Simulation summary

When a Zn atom (bonded to 4 O; 3.38 Å from the defect) at an O vacancy holding one H (charge +1; as H on metal; the missing O was bonded to 1 In and 2 Ga; nearest metals Ga at 1.7 Å, Ga at 2.2 Å, In at 2.3 Å, In at 3.0 Å and Zn at 3.4 Å) in amorphous InGaZnO_x (In/Ga/Zn molar ratio 2/1/1) is calculated with HSE06 on r2SCAN geometries (remark: such values missed their lab check; a learned potential made the glass), the quadrupole coupling C_Q of ⁶⁷Zn is 23.3 MHz.